Calculated properties

formula	space group	system	method	remark	C$_Q$(⁶⁹Ga) [MHz]	integrated spin magnetization in the atom's Voronoi volume [electrons]
beta-gallium(III) oxide	-	Sn on the Ga site next to C on the O site (Sn$_\text{Ga}$–C$_\text{O}$), charge 0, spin 1/2, on the Ga site with 6 O at a mean 2.00 Å and the O site with 3 Ga at a mean 1.87 Å, about Cs symmetry, nucleus: Ga with 3 O at 1.86 to 1.89 Å and 1 C at 1.87 Å, 1.87 Å from the atom with the most spin, mean of 2 alike	DD-PBE0 on HSE06 geometries	this charge is never the stable one	-39.4	0.011
wurtzite GaN	P63mc	B on Ga's site next to Mg on Ga's site, charge 0, spin 1/2, about C1 symmetry, nucleus: Ga with 4 N at 1.92 to 1.94 Å, 1.94 Å from the atom with the most spin	r²SCAN on HSE06 geometries	-	11.2	-0.004